DFT results

Formula, Space group, Case, Theory, Remark, Quadrupole coupling eQVzz/h of ⁹¹Zr [MHz], Net spin on the atom (in its Voronoi cell) [electrons]
monoclinic ZrO₂, -, "O–O complex (Oᵢ–Oᵢ), charge +1, spin 1/2, about C1 symmetry, nucleus: Zr with 8 O at 2.05 to 2.83 Å, 2.83 Å from the atom with the most spin", DD-PBE0 on HSE06 geometries, -, -35.9, -0.002
HfZrO4, Pc, "La on Hf's site, polar orthorhombic phase, Hf and Zr in alternate (001) planes, charge 0, spin 1/2, about C1 symmetry, nucleus: Zr with 7 O at 2.03 to 2.27 Å, 2.27 Å from the atom with the most spin", PBEsol on HSE06 geometries, "a lower, rearranged state exists; the defect's images may have set the spin's place", -30.9, -0.004